{"compound": "LaBiAl2O6", "space_group": "P-3m1", "method": "r²SCAN", "mean electron effective mass [electron masses]": 0.49}
{"compound": "CoAg2Cu", "space_group": "Pmm2", "system": "-1.5% biaxial strain in the (001) plane", "method": "PET-OMat-S (machine-learned potential)", "volume [Å³ per atom]": 14.6}